First-principles data

- reaction ZrHCp2Cl* → ZrCp2Cl* + H* on Al-terminated D023-ZrAl3(110): rev-vdW-DF2 (remark: an earlier saddle may be higher) length of the breaking Zr-H bond in the transition state 2.69 Å, ν‡ (magnitude of the imaginary frequency, fixed slab) 23 cm⁻¹, net Bader charge of the adsorbate at the transition state -1.07 e, E_ZPE(TS) − E_ZPE(IS) -0.09 eV